Calculated properties

Within MS-PBEl, Ag substituting for Sn in SrSnO3 (Imma) (25% Ag) is found to have a net μ_spin per cell of 0.917 Bohr magnetons and a maximum spin magnetic moment on a single atom of 0.322 Bohr magnetons.
Within SOGGA11, neutral interstitial Cu (Cu_i) in Cr4GaCuS8 (F-43m, #216) (supercell size: 28 atoms) (remark: not the ground state) is found to have a net μ_spin per cell of 23.09 Bohr magnetons and a maximum spin magnetic moment on a single atom of 2.730 Bohr magnetons.
Within DFT (PBEsol), a neutral missing Cd atom (VCd) in ZnCdMgS3 (Cm, #8) (supercell size: 36 atoms) (remark: doubtful: the moment doesn't fit the electron count, so bands are partly filled on this k-mesh) is found to have a net μ_spin per cell of 1.801 Bohr magnetons and a maximum spin magnetic moment on a single atom of 0.229 Bohr magnetons.
Within DFT (r2SCAN), a substitutional Na impurity at the Mg site (Na_Mg) in VMgO2 (I4_1/amd, #141) (substituted fraction x = 1/8) (remark: doubtful) is found to have a net μ_spin per cell of 0.447 Bohr magnetons and a maximum spin magnetic moment on a single atom of 2.256 Bohr magnetons.
A neutral Cu vacancy in Cu2Cr3SbSe8 (R-3m) (28-atom cell) was studied in hybrid DFT (HSE06), where its net μ_spin per cell equals 17.07 Bohr magnetons and its maximum spin magnetic moment on a single atom equals 3.126 Bohr magnetons.
Within r2SCAN+D3(BJ), a substitutional Bi impurity at the Te site (BiTe) in Cd3MgSe2Te2 (Cmm2, #35) (substituted fraction x = 1/8) is found to have a net μ_spin per cell of 1 Bohr magnetons and a maximum spin magnetic moment on a single atom of 0.279 Bohr magnetons.
Within SCAN, a substitutional Pt impurity at the Li site (PtLi) in Li2NaAsO4 (Pmn2_1, #31) (x_Pt = 25%) (remark: doubtful) is found to have a net μ_spin per cell of 0.200 Bohr magnetons and a maximum spin magnetic moment on a single atom of 0.141 Bohr magnetons.
Within DFT (PBEsol), a substitutional P impurity at the S site (PS) (site 2 of 2) in Ag2Rb2GeS4 (C2/c, #15) (substituted fraction x = 1/16) is found to have a net μ_spin per cell of 1 Bohr magnetons and a maximum spin magnetic moment on a single atom of 0.266 Bohr magnetons.
A neutral missing K atom (VK) in CuKS (P6_3/mmc, #194) (supercell size: 24 atoms) was studied in DFT (LDA) (remark: doubtful), where its net μ_spin per cell equals 0.002 Bohr magnetons and its maximum spin magnetic moment on a single atom equals 0.000 Bohr magnetons.
Within MGGAC, neutral interstitial Gd (Gd_i) in Gd2Cl3 (gadolinium sesquichloride) (C2/m, #12) (supercell size: 30 atoms) is found to have a net μ_spin per cell of 94 Bohr magnetons and a maximum spin magnetic moment on a single atom of 7.247 Bohr magnetons.
Within DFT (r2SCAN), Al substituting for Si (site 4 of 4) in Ti3Si4C7 (R3m) (25% Al) (remark: doubtful) is found to have a net μ_spin per cell of 0.094 Bohr magnetons and a maximum spin magnetic moment on a single atom of 0.055 Bohr magnetons.
A neutral missing Ti atom (VTi) in TiLu2MgO6 (P2_1/c, #14) (supercell size: 40 atoms) was studied in AM05, where its net μ_spin per cell equals 4 Bohr magnetons and its maximum spin magnetic moment on a single atom equals 0.583 Bohr magnetons.
A neutral missing N atom (VN) (site 3 of 3) in CrTi3N4 (Pmmm, #47) (supercell size: 32 atoms) was studied in DFT (PBEsol) (remark: doubtful), where its net μ_spin per cell equals 6.873 Bohr magnetons.
Within DFT (PBEsol), a substitutional P impurity at the Zn site (PZn) in perovskite zinc metagermanate (Pnma, #62) (x_P = 25%) (remark: doubtful: the moment doesn't fit the electron count, so bands are partly filled on this k-mesh) is found to have a net μ_spin per cell of 0.771 Bohr magnetons and a maximum spin magnetic moment on a single atom of 0.137 Bohr magnetons.
A substitutional Re impurity at the Cd site (ReCd) in stannite-type CdCu2GeTe4 (substituted fraction x = 1/4) was studied in r2SCAN+D3(BJ)-ATM, where its net μ_spin per cell equals 0.987 Bohr magnetons.
A substitutional H impurity at the O site (HO) (site 2 of 5) in coesite (silicon dioxide) (substituted fraction x = 1/16) was studied in r2SCAN+rVV10, where its net μ_spin per cell equals 1 Bohr magnetons and its maximum spin magnetic moment on a single atom equals 0.215 Bohr magnetons.
Within DFT (PBEsol), a neutral Cu-on-Se antisite (CuSe) (site 2 of 2) in Cu2ScYO2Se2 (P4mm, #99) (supercell size: 32 atoms) (remark: doubtful: the moment doesn't fit the electron count, so bands are partly filled on this k-mesh) is found to have a net μ_spin per cell of 0.555 Bohr magnetons and a maximum spin magnetic moment on a single atom of 0.042 Bohr magnetons.
Within DFT (PBEsol), a neutral missing As atom (VAs) (site 3 of 4) in AlGa7P4As4 (R3m, #160) (supercell size: 48 atoms) (remark: doubtful: the moment doesn't fit the electron count, so bands are partly filled on this k-mesh) is found to have a net μ_spin per cell of 0.500 Bohr magnetons and a maximum spin magnetic moment on a single atom of 0.049 Bohr magnetons.
A substitutional P impurity at the S site (PS) in InCu2BS4 (I-4, #82) (substituted fraction x = 1/20) was studied in PBEsol+D3(BJ) (remark: doubtful: the moment doesn't fit the electron count, so bands are partly filled on this k-mesh), where its net μ_spin per cell equals 0.824 Bohr magnetons and its maximum spin magnetic moment on a single atom equals 0.122 Bohr magnetons.
A substitutional Hg impurity at the Tl site (HgTl) in a sheet of TlCaI3 (substituted fraction x = 1/6) was studied in DFT (LDA), where its net μ_spin per cell equals 1 Bohr magnetons and its maximum spin magnetic moment on a single atom equals 0.456 Bohr magnetons.
Within HSE12s, Cl substituting for O in Ba2HfFeO6 (Fm-3m) (1 in 18) is found to have a net μ_spin per cell of 13 Bohr magnetons and a maximum spin magnetic moment on a single atom of 4.016 Bohr magnetons.
A substitutional Nb impurity at the Zn site (NbZn) in ZnTe (zinc telluride) (substituted fraction x = 1/16) was studied in PBEsol+U, where its net μ_spin per cell equals 2.922 Bohr magnetons and its maximum spin magnetic moment on a single atom equals 1.716 Bohr magnetons.
Within DFT (PBEsol), a substitutional Ga impurity at the Mg site (GaMg) in MgO (magnesia) (x_Ga = 12.5%) (remark: doubtful) is found to have a net μ_spin per cell of 0.140 Bohr magnetons and a maximum spin magnetic moment on a single atom of 0.032 Bohr magnetons.
Within BEEF-vdW, Ni substituting for V (4-fold site) in beta-V2O5 (P21/m) (1 in 8) (remark: doubtful: it relaxed to a cell whose proportions differ from the given one's by over 8%) is found to have a net μ_spin per cell of 1 Bohr magnetons and a maximum spin magnetic moment on a single atom of 0.518 Bohr magnetons.